Calculated properties

formula	system	theory	remark	onset of the O K-edge absorption (where the cross-section reaches 0.25 Mb) [eV]	centroid of the O K-edge absorption (over 528 to 548 eV) [eV]	peak energy of the O K-edge absorption (1st of 3 peaks) [eV]	peak energy of the O K-edge absorption (2nd of 3 peaks) [eV]	peak energy of the O K-edge absorption (3rd of 3 peaks) [eV]
low-density non-crystalline InGaZnO4 (mass density 5.53 g/cm³)	O atom (of a hydroxyl; neighbours Ga at 2.03 Å (which has 5 O), In at 2.08 Å (4 O); H at 0.981 Å; 0.98 Å from the defect) at interstitial H (charge +1; as a hydroxyl; nearest metals Ga at 2.4 Å, In at 2.7 Å, Ga at 2.8 Å, Zn at 2.9 Å and In at 3.5 Å), broadening width 1 eV, energies corrected to reproduce the experimental peak in ZnO	r2SCAN with a full core hole	such values missed their lab check; a learned potential made the glass	532.38	539.24	532.7	536.6	546.1